PET-OMAD-S+D3(BJ) (machine-learned potential) gives In2Al2SbPAs2 (space group P1) (P1 order with 67% unlike pairs) a K0 of 62 GPa. PET-OMat-S (machine-learned potential) gives In4P3Sb (space group Cm, #8) a K0 of 50 GPa. PET-OMat-S (machine-learned potential) predicts that ZrHfSi3 (space group Cc, #9) has a K0 of 132 GPa. DFT-r2SCAN gives rocksalt indium(III) nitride a K0 of 186 GPa. Measurements on it find a bulk modulus of 170 GPa (rocksalt).